DFT results

[r²SCAN molecular dynamics] initially bare Al(110), then modified (added O: 6.7 per nm²), recoil ejection of O from the surface, kick along the outward normal to the O atom, which has 2 O-Al bonds to the surface and is outermost, 0.90 nm² cell at 0 K, one trajectory after a recoil of 10.56 eV: force pulling the O back (at 4.95 fs) = 6.70 eV/Å, force pulling the O back (at 10.99 fs) = 6.23 eV/Å, force pulling the O back (at 19.34 fs) = 3.06 eV/Å, force pulling the O back (at 28.22 fs) = 1.08 eV/Å, force pulling the O back (at 40.5 fs) = 0.59 eV/Å, force pulling the O back (at 54.28 fs) = 0.21 eV/Å